Calculated properties

Nb on Hf's site in monoclinic HfO2 in P21/c (charge 0, spin 1/2, about C1 symmetry, nucleus: Hf with 7 O at 2.05 to 2.25 Å, 3.45 Å from the atom with the most spin) was studied in r2SCAN on HSE06 geometries, where its net unpaired spin inside the atomic Voronoi polyhedron equals 0.006 electrons.